The removal of one surface atom as IrBr3(g) on initially bare Ir(100), after adsorbing 6.8 Br per nm² (1.18 nm² cell) was studied in r²SCAN+rVV10 (remark: not checked against measurements; an upper bound), where its removal energy at the easiest site found, with any ligands taken from the surface equals 8.43 eV. Within rev-vdW-DF2//r²SCAN+rVV10, the removal of one surface atom as CF(g) on diamond(111), with one H on each top C atom, after replacing 18.3 H per nm² by F (0.88 nm² surface cell) (remark: not checked against measurements; an upper bound) is found to have a removal energy at the easiest site found, with any ligands taken from the surface of 9.06 eV. Within r²SCAN+rVV10, the removal of one surface atom as AlO(g) on initially bare NiAl(110), after adsorbing 26.0 O per nm² (0.92 nm² cell) (remark: not checked against measurements; a rebuilt layer, which a real surface needn't reach; an upper bound) is found to have a removal energy at the easiest site found, with any ligands taken from the surface of 8.17 eV. Within rev-vdW-DF2//r²SCAN+rVV10, the removal of one surface atom as Ag(g) on initially bare Ag(111), after adsorbing 13.9 F per nm² (0.86 nm² cell) (remark: not checked against measurements; a rebuilt layer, which a real surface needn't reach; an upper bound) is found to have a removal energy at the easiest site found, with any ligands taken from the surface of 2.98 eV. Within HSE06//r²SCAN+rVV10, the removal of one surface atom as SiF3(g) on initially bare 4H-SiC(11-20), after adsorbing 14.9 HF per nm² (1.07 nm² cell) (remark: not checked against measurements; a rebuilt layer, which a real surface needn't reach; an upper bound) is found to have a removal energy at the easiest site found, with any ligands taken from the surface of 4.21 eV. Within rev-vdW-DF2//r²SCAN+rVV10, the removal of one surface atom as Ru(g) on F-covered Ru(10-10) at a coverage of 1.1 F atoms/nm², starting from the clean surface (0.92 nm² surface cell) (remark: not checked against measurements; an upper bound; its electronic state is in doubt; r2SCAN+rVV10's magnetism here may be an artefact) is found to have a removal energy at the easiest site found, with any ligands taken from the surface of 8.19 eV. The removal of one surface atom as SiCl(g) on 1.6 Cl atoms nm⁻² on initially bare Si0.5Ge0.5(100) with p(2×2) buckled dimers (1.23 nm² surface cell) was studied in RPBE//r²SCAN+rVV10 (remark: not checked against measurements; an upper bound; one random arrangement of the alloy), where its removal energy at the easiest site found, with any ligands taken from the surface equals 3.94 eV. The removal of one surface atom as GeCl4(g) on Ge(110), H-capped at every top Ge atom, with Cl in place of 8.8 H per nm² (1.36 nm² surface cell) was studied in HSE06//r²SCAN+rVV10 (remark: not checked against measurements; an upper bound), where its removal energy at the easiest site found, with any ligands taken from the surface equals 1.16 eV. The removal of one surface atom as SiF2(g) on (2×1)-reconstructed Si(100) with one Br on every dimer atom after Br→F exchange of 6.8 per nm² (1.18 nm² surface cell) was studied in HSE06//r²SCAN+rVV10 (remark: not checked against measurements; an upper bound), where its removal energy at the easiest site found, with any ligands taken from the surface equals 4.66 eV. Within r²SCAN+rVV10, the removal of one surface atom as WF5(g) on (2×1) O/W(110) surface (1/2 ML O in 3-fold hollows) with an additional 10.6 adsorbed F per nm² (1.13 nm² surface cell) (remark: not checked against measurements; a rebuilt layer, which a real surface needn't reach; an upper bound) is found to have a removal energy at the easiest site found, with any ligands taken from the surface of 2.32 eV. Within r²SCAN+rVV10, the removal of one surface atom as GaH3(g) on H-covered GaAs(110) at a coverage of 11.8 H atoms/nm², starting from the clean surface (1.35 nm² surface cell) (remark: not checked against measurements; a rebuilt layer, which a real surface needn't reach; an upper bound) is found to have a removal energy at the easiest site found, with any ligands taken from the surface of 2.74 eV. Within RPBE//r²SCAN+rVV10, the removal of one surface atom as GaF3(g) on GaN(0001) (0.75 ML OH and 0.25 ML H2O filling the Ga top sites) + 3.8 HF adsorbed per nm² (1.05 nm² surface cell) (remark: not checked against measurements; a rebuilt layer, which a real surface needn't reach; an upper bound; the polar slab has an unscreened field; the starting surface has a lower form) is found to have a removal energy at the easiest site found, with any ligands taken from the surface of 2.23 eV. Within rev-vdW-DF2//r²SCAN+rVV10, the removal of one surface atom as TiCl4(g) on bare SrO-terminated tetragonal SrTiO3(001) after adsorption of 14.9 HCl per nm² (1.21 nm² surface cell) (remark: not checked against measurements; a lower structure may exist; a rebuilt layer, which a real surface needn't reach; an upper bound) is found to have a removal energy at the easiest site found, with any ligands taken from the surface of 5.82 eV. Within rev-vdW-DF2//r²SCAN+rVV10, the removal of one surface atom as TiBr4(g) on rearranged form of bare C54-TiSi2(001), after adsorbing 15.3 Br per nm² (1.57 nm² cell) (remark: not checked against measurements; a lower structure may exist; a rebuilt layer, which a real surface needn't reach; an upper bound; r2SCAN+rVV10's magnetism here may be an artefact) is found to have a removal energy at the easiest site found, with any ligands taken from the surface of 2.32 eV. The removal of one surface atom as RhF(g) on F-covered Rh(100) at a coverage of 20.9 F atoms/nm², starting from the clean surface (1.15 nm² surface cell) was studied in r²SCAN+rVV10 (remark: not checked against measurements; a rebuilt layer, which a real surface needn't reach; an upper bound; its electronic state is in doubt; r2SCAN+rVV10's magnetism here may be an artefact), where its removal energy at the easiest site found, with any ligands taken from the surface equals 5.58 eV. The removal of one surface atom as GeF4(g) on rutile GeO2 with 8.4 substitutions per nm² (2 F for one O) on its originally clean (110) facet (1.07 nm² surface cell) was studied in rev-vdW-DF2//r²SCAN+rVV10 (remark: not checked against measurements; an upper bound; sensitive to the slab's thickness), where its removal energy at the easiest site found, with any ligands taken from the surface equals 0.86 eV.